With r2SCAN+U, we obtain for hexagonal TlNiF3 (space group P63/mmc) an electron density-of-states effective mass of 2.3 mₑ, an electron effective density of states (Nc) at 300 K of 8.9e+19 cm^-3, a gap to the next-higher conduction band in the same spin channel of 0.00 eV, an energy separation to the opposite-spin conduction band minimum of 0.04 eV, a mh of 3.8 mₑ and a mh* (DOS) of 8.5 mₑ.
With DFT (r2SCAN), we obtain for YVO4 (space group Cmcm) an electron density-of-states effective mass of 1.5 mₑ, an electron effective density of states (Nc) at 300 K of 4.5e+19 cm^-3, an energy separation to the next conduction band of 0.28 eV, a mh of 2.1 mₑ, a mh* (DOS) of 5.3 mₑ and an effective valence band density of states (300 K) of 3.1e+20 cm^-3.
With r2SCAN+rVV10, we obtain for C13H12BrCl2NO5 (space group P-1) an electron density-of-states effective mass of 8.7 mₑ, an electron effective density of states (Nc) at 300 K of 6.4e+20 cm^-3, an energy separation to the next conduction band of 0.02 eV, a mh of 10 mₑ, a mh* (DOS) of 6.5 mₑ and an effective valence band density of states (300 K) of 4.1e+20 cm^-3.
Calculations on LiYAs2O7 (space group C2) with DFT (r2SCAN) yield an electron density-of-states effective mass of 0.55 mₑ, an electron effective density of states (Nc) at 300 K of 1e+19 cm^-3, an energy separation to the next conduction band of 2.29 eV, a mh of 4.1 mₑ, a mh* (DOS) of 4.4 mₑ and an effective valence band density of states (300 K) of 2.4e+20 cm^-3.
Calculations on FeC6O2N6H8 (space group C2/m) with r2SCAN+rVV10 yield an electron density-of-states effective mass of 12 mₑ, an electron effective density of states (Nc) at 300 K of 1.1e+21 cm^-3, a gap to the next-higher conduction band in the same spin channel of 0.31 eV, a mh* (DOS) of 24 mₑ, an effective valence band density of states (300 K) of 2.9e+21 cm^-3 and an energy separation to the next valence band of the same spin of 1.52 eV.
Calculations on Na6BaI8 (space group Fm-3m) with r2SCAN+rVV10 yield an electron density-of-states effective mass of 0.29 mₑ, an electron effective density of states (Nc) at 300 K of 4e+18 cm^-3, an energy separation to the next conduction band of 0.33 eV, a mh of 2.1 mₑ, a mh* (DOS) of 5.2 mₑ and an effective valence band density of states (300 K) of 3e+20 cm^-3.
With r2SCAN+rVV10, we obtain for Tl3Y2PuSe6 (space group C2/m) an electron density-of-states effective mass of 9.3 mₑ, an electron effective density of states (Nc) at 300 K of 7.1e+20 cm^-3, a gap to the next-higher conduction band in the same spin channel of 0.00 eV, an energy separation to the opposite-spin conduction band minimum of 0.82 eV, a mh of 25 mₑ and a mh* (DOS) of 6.5 mₑ.
Calculations on Sr2SBr2 (space group P-3m1) with r2SCAN+rVV10 yield an electron density-of-states effective mass of 1.5 mₑ, an electron effective density of states (Nc) at 300 K of 4.4e+19 cm^-3, an energy separation to the next conduction band of 1.98 eV, a mh of 1.4 mₑ, a mh* (DOS) of 1.4 mₑ and an effective valence band density of states (300 K) of 4e+19 cm^-3.
Calculations on (H5O2)2(SO4) (space group P-421c) with r2SCAN+rVV10 yield an electron density-of-states effective mass of 0.54 mₑ, an electron effective density of states (Nc) at 300 K of 9.8e+18 cm^-3, an energy separation to the next conduction band of 2.47 eV, a mh of 35 mₑ, a mh* (DOS) of 38 mₑ and an effective valence band density of states (300 K) of 5.8e+21 cm^-3.
With r2SCAN+rVV10, we obtain for NaTlCa2Cl8 (space group P2/m) an electron density-of-states effective mass of 1.7 mₑ, an electron effective density of states (Nc) at 300 K of 5.4e+19 cm^-3, an energy separation to the next conduction band of 3.72 eV, a mh of 5.2 mₑ, a mh* (DOS) of 5.7 mₑ and an effective valence band density of states (300 K) of 3.4e+20 cm^-3.
With DFT (r2SCAN), we obtain for Ba3CaGe2 (space group Ibam) an electron density-of-states effective mass of 0.25 mₑ, an electron effective density of states (Nc) at 300 K of 3.2e+18 cm^-3, an energy separation to the next conduction band of 0.41 eV, a mh of 0.47 mₑ, a mh* (DOS) of 0.52 mₑ and an effective valence band density of states (300 K) of 9.3e+18 cm^-3.
With r2SCAN+rVV10, we obtain for CsAg2InBr6 (space group R3) an electron density-of-states effective mass of 0.34 mₑ, an electron effective density of states (Nc) at 300 K of 5e+18 cm^-3, an energy separation to the next conduction band of 1.60 eV, a mh of 1.6 mₑ, a mh* (DOS) of 5.3 mₑ and an effective valence band density of states (300 K) of 3.1e+20 cm^-3.
With r2SCAN+rVV10, we obtain for Tl6SCl4 (space group P4/mnc) an electron density-of-states effective mass of 0.35 mₑ, an electron effective density of states (Nc) at 300 K of 5.2e+18 cm^-3, an energy separation to the next conduction band of 0.16 eV, a mh of 0.31 mₑ, a mh* (DOS) of 0.53 mₑ and an effective valence band density of states (300 K) of 9.6e+18 cm^-3.
With r2SCAN+rVV10, we obtain for GaC4N2H4I3 (space group P-1) an electron density-of-states effective mass of 10 mₑ, an electron effective density of states (Nc) at 300 K of 8.1e+20 cm^-3, an energy separation to the next conduction band of 0.00 eV, a mh of 2.4 mₑ, a mh* (DOS) of 4.6 mₑ and an effective valence band density of states (300 K) of 2.5e+20 cm^-3.
With r2SCAN+rVV10, we obtain for NaLi2NpBr6 (space group R3) an electron density-of-states effective mass of 25 mₑ, an electron effective density of states (Nc) at 300 K of 3.2e+21 cm^-3, a gap to the next-higher conduction band in the same spin channel of 0.08 eV, a mh* (DOS) of 20 mₑ, an effective valence band density of states (300 K) of 2.2e+21 cm^-3 and an energy separation to the next valence band of the same spin of 0.11 eV.
With DFT (r2SCAN), we obtain for Cs2Rb2PtO4 (space group C2/m) an electron density-of-states effective mass of 22 mₑ, an electron effective density of states (Nc) at 300 K of 2.6e+21 cm^-3, a gap to the next-higher conduction band in the same spin channel of 0.13 eV, a mh of 9.3 mₑ, a mh* (DOS) of 8.2 mₑ and an effective valence band density of states (300 K) of 5.9e+20 cm^-3.
With DFT (r2SCAN), we obtain for NaLi2PS4 (space group I-42m) an electron density-of-states effective mass of 0.63 mₑ, an electron effective density of states (Nc) at 300 K of 1.3e+19 cm^-3, an energy separation to the next conduction band of 1.54 eV, a mh of 2.4 mₑ, a mh* (DOS) of 2.9 mₑ and an effective valence band density of states (300 K) of 1.3e+20 cm^-3.
Calculations on Zn2Ta2O7 (space group C2/m) with DFT (r2SCAN) yield an electron density-of-states effective mass of 1.5 mₑ, an electron effective density of states (Nc) at 300 K of 4.5e+19 cm^-3, an energy separation to the next conduction band of 0.90 eV, a mh of 3.4 mₑ, a mh* (DOS) of 5.4 mₑ and an effective valence band density of states (300 K) of 3.2e+20 cm^-3.
Calculations on delta-Y2S3 with DFT (r2SCAN) yield an electron density-of-states effective mass of 0.88 mₑ, an electron effective density of states (Nc) at 300 K of 2.1e+19 cm^-3, an energy separation to the next conduction band of 0.09 eV, a mh of 1.3 mₑ, a mh* (DOS) of 1.2 mₑ and an effective valence band density of states (300 K) of 3.2e+19 cm^-3.
Calculations on KLi2VO4 (space group I-42m) with DFT (r2SCAN) yield an electron density-of-states effective mass of 4.9 mₑ, an electron effective density of states (Nc) at 300 K of 2.7e+20 cm^-3, an energy separation to the next conduction band of 0.15 eV, a mh of 4.4 mₑ, a mh* (DOS) of 9.6 mₑ and an effective valence band density of states (300 K) of 7.5e+20 cm^-3.
With r2SCAN+rVV10, we obtain for YAgS2 (space group R-3m) an electron density-of-states effective mass of 2.2 mₑ, an electron effective density of states (Nc) at 300 K of 8.1e+19 cm^-3, an energy separation to the next conduction band of 1.12 eV, a mh of 0.68 mₑ, a mh* (DOS) of 1.1 mₑ and an effective valence band density of states (300 K) of 2.8e+19 cm^-3.
Calculations on Cs2RbAg3P2 (space group R-3m) with r2SCAN+rVV10 yield an electron density-of-states effective mass of 0.60 mₑ, an electron effective density of states (Nc) at 300 K of 1.2e+19 cm^-3, an energy separation to the next conduction band of 0.16 eV, a mh of 1.6 mₑ, a mh* (DOS) of 4.6 mₑ and an effective valence band density of states (300 K) of 2.5e+20 cm^-3.
Calculations on Ca2CrO3(PO4) (space group Cm) with r2SCAN+U yield an electron density-of-states effective mass of 5.6 mₑ, an electron effective density of states (Nc) at 300 K of 3.3e+20 cm^-3, a gap to the next-higher conduction band in the same spin channel of 1.33 eV, an energy separation to the opposite-spin conduction band minimum of 0.88 eV, a mh of 4.8 mₑ and a mh* (DOS) of 3.3 mₑ.
With DFT (r2SCAN), we obtain for BaPt(AsO4)2 (space group C2/m) an electron density-of-states effective mass of 5.8 mₑ, an electron effective density of states (Nc) at 300 K of 3.5e+20 cm^-3, an energy separation to the next conduction band of 0.56 eV, a mh of 2.4 mₑ, a mh* (DOS) of 4.3 mₑ and an effective valence band density of states (300 K) of 2.2e+20 cm^-3.
Calculations on Bi3Ru3O11 (space group Pn-3) with hybrid DFT (HSE06) yield an electron density-of-states effective mass of 5.4 mₑ, an electron effective density of states (Nc) at 300 K of 3.2e+20 cm^-3, a mh of 0.99 mₑ, a mh* (DOS) of 0.67 mₑ and an effective valence band density of states (300 K) of 1.4e+19 cm^-3.
With DFT (r2SCAN), we obtain for Ca2CdP2 (space group Cmc21) an electron density-of-states effective mass of 0.76 mₑ, an electron effective density of states (Nc) at 300 K of 1.7e+19 cm^-3, an energy separation to the next conduction band of 0.00 eV, a mh of 0.51 mₑ, a mh* (DOS) of 0.63 mₑ and an effective valence band density of states (300 K) of 1.3e+19 cm^-3.
With DFT (r2SCAN), we obtain for LiSr2TcH6 (space group P-3m1) an electron density-of-states effective mass of 4.1 mₑ, an electron effective density of states (Nc) at 300 K of 2.1e+20 cm^-3, an energy separation to the next conduction band of 0.00 eV, a mh of 10 mₑ, a mh* (DOS) of 17 mₑ and an effective valence band density of states (300 K) of 1.7e+21 cm^-3.
Calculations on Tl3PaTe4 (space group Cmmm) with r2SCAN+rVV10 yield an electron density-of-states effective mass of 7.1 mₑ, an electron effective density of states (Nc) at 300 K of 4.7e+20 cm^-3, an energy separation to the next conduction band of 0.04 eV, a mh of 0.51 mₑ, a mh* (DOS) of 0.76 mₑ and an effective valence band density of states (300 K) of 1.7e+19 cm^-3.
Calculations on Ce2Si2O7 (space group P21/c) with r2SCAN+U yield an electron density-of-states effective mass of 20 mₑ, an electron effective density of states (Nc) at 300 K of 2.3e+21 cm^-3, a gap to the next-higher conduction band in the same spin channel of 0.00 eV, an energy separation to the opposite-spin conduction band minimum of 0.83 eV, a mh* (DOS) of 29 mₑ and an effective valence band density of states (300 K) of 3.9e+21 cm^-3.
Calculations on LiTlS2 (space group I-42d) with DFT (r2SCAN) yield an electron density-of-states effective mass of 0.31 mₑ, an electron effective density of states (Nc) at 300 K of 4.3e+18 cm^-3, an energy separation to the next conduction band of 1.33 eV, a mh of 1.1 mₑ, a mh* (DOS) of 2.1 mₑ and an effective valence band density of states (300 K) of 7.5e+19 cm^-3.
With DFT (r2SCAN), we obtain for TlPO3 (space group P-421c) an electron density-of-states effective mass of 1.6 mₑ, an electron effective density of states (Nc) at 300 K of 5e+19 cm^-3, an energy separation to the next conduction band of 0.12 eV, a mh of 1.6 mₑ, a mh* (DOS) of 1.6 mₑ and an effective valence band density of states (300 K) of 5.1e+19 cm^-3.
With r2SCAN+U, we obtain for Mg14CoFeO16 (space group Pmmm) an electron density-of-states effective mass of 17 mₑ, an electron effective density of states (Nc) at 300 K of 1.7e+21 cm^-3, a gap to the next-higher conduction band in the same spin channel of 0.84 eV, a mh* (DOS) of 16 mₑ, an effective valence band density of states (300 K) of 1.6e+21 cm^-3 and an energy separation to the next valence band of the same spin of 0.88 eV.